Calculated properties

## amorphous In-Zn oxide (In:Zn = 2:1), In atom (bonded to 6 O; 2.69 Å from the defect) at interstitial H (charge +1; as a hydroxyl; nearest metals In at 2.6 Å, In at 2.7 Å, In at 2.8 Å, In at 2.9 Å and In at 3.0 Å)
HSE06 on r²SCAN geometries results
remark: such values missed their lab check, which had only other elements; a learned potential made the glass
¹¹⁵In nuclear quadrupole coupling constant (C_Q): 144 MHz

## AlN(10-10), with one OH on each top Al and one H on each top N, Cl atom (bonded to B; accepting an H bond from O; one of 3 alike) of intact adsorbed BCl3, coverage 1.08 per nm²
HSE06 ΔSCF on r²SCAN+rVV10 geometries results
remark: its lab check passed, but had no case like this; the surface is metastable, as it has a lower form; a bond of the surface opens
BE(Cl 2p3/2) relative to E_vac of the surface prior to adsorption (single-line experimental calibration): 203.35 eV

## Ge, aluminum-hydrogen pair (Al_Ge–H_i), most stable configuration of each charge state
r²SCAN results
defect relaxation volume for q = 0: 12.4 Å3
(dE_f/dε_∥)_min over orientations, (001) biaxial strain, tension positive, q = 0: -72 meV/%
max. slope of formation energy vs. (001) biaxial tensile strain across orientational variants of the defect, charge 0: -71 meV/%
minimum ∂E_form/∂ε over orientations, uniaxial tension along [110] with lateral relaxation, charge state 0: -43 meV/%
strain sensitivity of the defect formation energy under [110] uniaxial tensile stress, signed maximum over orientations (q = 0): -28 meV/%

## clean In0.5Ga0.5As(110) surface, etch step *Ga + *AsH2 + HBr(g) → *Ga-Br + AsH3(g) (HBr turning AsH2 into AsH3, with its Br going to Ga; once the site has reacted with 2 HBr), 1.46 nm² surface cell
RPBE//r²SCAN+rVV10 results
remark: not checked against measurements; a lower path may exist; the alloy is an ordered stand-in
E_act (measured from the beginning of the reaction pathway): 0.63 eV
saddle-point energy relative to the separated-reactant asymptote: 0.42 eV
transition-state energy relative to the adsorbed products: 0.10 eV